* acid-mediated hydrolysis of the silicon–fluorine bond by aqueous H<sub>3</sub>O⁺ on a halogen-etched silicon surface modeled as a SiH<sub>2</sub>(SiH<sub>3</sub>)–F cluster, 3 further explicit waters, etchant at 1 mol/L, associative path: r2SCAN-D4/SMD//B3LYP-D4 (remark: this method missed its lab check; the change with temperature is unreliable; probably too high, as the hydronium must stay beside the bond) log10 of the per-bond transition state theory rate in s⁻¹ at 80 °C in 1 M etchant 1.0, log10 of the per-bond transition state theory rate in s⁻¹ at 160 °C in 1 M etchant 1.7
* Si–N bond-breaking reaction between HF and Si(NH<sub>2</sub>)F<sub>2</sub>-NHSiH<sub>3</sub> (silicon nitride in the cluster approximation) under aqueous conditions, 3 further explicit waters, etchant at 1 mol/L, associative path: ωB97M-V/C-PCM//B3LYP-D4 (remark: this method missed its lab check; the change with temperature is unreliable; ωB97M-V's Si-N barriers are far below those from measured etch rates) log10 of the per-bond transition state theory rate in s⁻¹ at 80 °C in 1 M etchant 5.0